## ScTiCu4 (P4/mmm), (100) surface, ending in ScCu2 over TiCu2
DFT-r2SCAN results
work function: 3.69 eV

## hexagonal Al12Ru4Y3 (10-11) surface (No. 194), outermost layer 4 Al, subsurface 2 Al
DFT-r2SCAN results
work function: 4.03 eV

## tetragonal GaGeMn (001) surface (No. 129), outermost layer Ga, subsurface Ge
DFT-r2SCAN results
work function: 4.78 eV

## tetragonal Ge3PrRh (100) surface (No. 107), outermost layer Ge3PrRh, subsurface Ge3PrRh
DFT-r2SCAN results
work function: 4.08 eV

## La7Pd3 (P63mc), (10-11) surface, ending in Pd over 2 La (out of 3 La) and 2 La
DFT-r2SCAN results
work function: 2.79 eV

## Ti3P-type GeLa3 (001) surface, outermost layer 2 La, subsurface La, La, LaGe, LaGe, La, La, 2 La and Ge
DFT-r2SCAN results
work function: 2.69 eV

## cubic CuHfInNi (111) surface (No. 216), outermost layer a half-occupied layer of In, subsurface Cu
DFT-r2SCAN results
work function: 4.58 eV

## Y2Mg17 (R-3m), (0001) surface, ending in 3 Mg over 3 Mg and 3 Mg
DFT-r2SCAN results
work function: 3.81 eV

## hexagonal AsSc2Se (10-10) surface (No. 194), outermost layer Se (out of Sc2Se), subsurface 2 Sc (out of Sc2Se) and 2 As
DFT-r2SCAN results
work function: 3.66 eV

## monoclinic RhRuS4 (001) surface (No. 14), outermost layer 2 S, subsurface RhRu
DFT-r2SCAN results
work function: 4.66 eV

## tetragonal In5LaRh (100) surface (No. 123), outermost layer LaRhIn2, subsurface 3 In
DFT-r2SCAN results
work function: 3.75 eV

## BiCu2O4 (I41/a), (110) surface, ending in O over 2 Cu
DFT-r2SCAN results
work function: 5.67 eV

## tetragonal tricopper silicide (001) surface (No. 139), outermost layer 2 Cu, subsurface CuSi
DFT-r2SCAN results
work function: 4.58 eV

## monoclinic SSc6Se2 (010) surface (No. 14), outermost layer Se, subsurface Sc
DFT-r2SCAN results
work function: 2.89 eV

## hexagonal AuGdSn (0001) surface (No. 186), outermost layer Sn, subsurface Au
DFT-r2SCAN results
work function: 4.39 eV

## tetragonal As2CaRu2 (101) surface (No. 139), outermost layer As, subsurface Ru
DFT-r2SCAN results
work function: 4.59 eV

## orthorhombic SbSc2Se (101) surface (No. 59), outermost layer SbSe, subsurface 2 Sc
DFT-r2SCAN results
work function: 4.22 eV

## tetragonal AlBi2Ti4 (100) surface (No. 140), outermost layer Ti, subsurface Bi
DFT-r2SCAN results
work function: 4.16 eV

## orthorhombic Pd4Si (001) surface (No. 65), outermost layer 2 Pd, subsurface Pd2Si
DFT-r2SCAN results
work function: 4.39 eV

## hexagonal GeMnSc (0001) surface (No. 189), outermost layer Sc3Ge, subsurface Mn3Ge2
DFT-r2SCAN results
work function: 3.69 eV

## monoclinic B4Ni5Pr2 (20-1) surface (No. 12), outermost layer B, subsurface Pr
DFT-r2SCAN results
work function: 3.60 eV

## orthorhombic FeNbP (100) surface (No. 62), outermost layer a half-occupied layer of Nb, subsurface Fe
DFT-r2SCAN results
work function: 3.81 eV

## Y3Pd3InAl2 (Amm2), (131) surface, ending in 2 Pd over 2 Y
DFT-r2SCAN results
work function: 3.57 eV

## CoB (Pnma), (210) surface, ending in B over Co
DFT-r2SCAN results
work function: 5.33 eV

## hexagonal AlHfNi (0001) surface (No. 189), outermost layer Hf3Ni, subsurface Ni2Al3
DFT-r2SCAN results
work function: 3.75 eV

## Mg13Ir3 (R-3c), (10-11) surface, ending in 2 Mg over Mg
DFT-r2SCAN results
work function: 3.70 eV

## pyrite-type manganese ditelluride (100) surface (No. 205), outermost layer a half-occupied layer of Mn, subsurface Te
r2SCAN+rVV10 results
work function: 4.98 eV

## rhombohedral vanadium aluminum carbide (0001) surface (No. 160), outermost layer Al, subsurface V
DFT-r2SCAN results
work function: 4.19 eV

## TmCr4Al8 (I4/mmm), (101) surface, ending in half a plane of Al over TmCr2Al2
DFT-r2SCAN results
work function: 4.05 eV

## orthorhombic NiRh3V2 (131) surface (No. 65), outermost layer NiRh3V2, subsurface NiRh3V2
DFT-r2SCAN results
work function: 4.81 eV

## cubic cadmium oxide (111) surface (No. 225), outermost layer a half-occupied layer of O, subsurface Cd
DFT-r2SCAN results
work function: 6.35 eV

## A15 AsV3 (100) surface, outermost layer V, subsurface V2As
DFT-r2SCAN results
work function: 3.67 eV